| compound | space group | system | theory | result |
|---|---|---|---|---|
| ScAlN2 | Pmmm | neutral N vacancy (next to 2 Al and 4 Sc), under +1.6% of biaxial strain in the (100) plane ({110} on the underlying cubic axes), 64-atom cell, from the pure elements | SevenNet-0 (machine-learned potential) | E_form 2.73 eV |
| HfTaC2 (11-20) | R-3m | 4.8 Å film | PBEsol | vacuum work function 3.93 eV |